{"formula": "As₂Te₂S", "sg": "R3̄m", "xc": "r2SCAN+D4", "magnetic moment [μB per atom]": 0.00}